First-principles data

vdW-DF-cx gives the (1 1 0) face of B2 NiMn in No. 221 (slab thickness = 10.3 Å) a surface energy of 2.46 J/m². DFT-PBEsol predicts that the (0 1 0) face of ordered GaP0.8As0.2 in No. 8 (slab thickness = 7.8 Å) has an ionization energy of 5.28 eV.